First-principles data

r²SCAN predicts that CoRhPt4 (Cmme, No. 67) (2 + 2 superlattice) has a mean atomic volume of 14.5 Å³/atom.

PET-OMAD-S (machine-learned potential) gives ordered Ba0.5Ca0.5Se0.5Te0.5 (P21/m, No. 11) a Hill-averaged shear modulus GH of 22.48 GPa, an isotropic Young's modulus in the Voigt–Reuss–Hill (VRH) scheme of 56.32 GPa, a Poisson's ratio νH in the Hill approximation of 0.253, a longitudinal acoustic velocity (polycrystalline average) of 3.750 km s⁻¹, a transverse sound velocity vt of the polycrystalline aggregate of 2.157 km s⁻¹ and a Debye temperature from elastic constants of 222.4 K.

Experimentally, SiC (P63mc) has a band gap of 3.33 eV (2H, indirect). HSE06 predicts that wurtzite silicon carbide has a theoretical electronic band gap of 3.18 eV.

LDA (VWN) predicts that Rh3Pt (I4/mmm, No. 139) has an electronic DOS in a window of about ±0.4 eV centered on the Fermi energy of 1.529 states/eV per atom.

MACE-MPA-0 (machine-learned potential) gives BaMg2CuIn (I4mm, No. 107) a mean atomic volume of 27.4 Å³/atom.

r²SCAN gives Na2RhSbSe4 (P2/m) (1 + 1 superlattice) a mean atomic volume of 23.1 Å³/atom.

r²SCAN predicts that LaAgIn3 (I4mm, No. 107) has an electronic DOS in a window of about ±0.4 eV centered on the Fermi energy of 0.312 states/eV per atom.

PBEsol+DMFT predicts that TiIr (P4/mmm, No. 123) has a maximum PM-phase persistent d-shell moment of 0.140 Bohr magnetons, a highest instantaneous on-site magnetic moment of the d electrons of 1.571 Bohr magnetons and a mass enhancement m*/m of 1.125.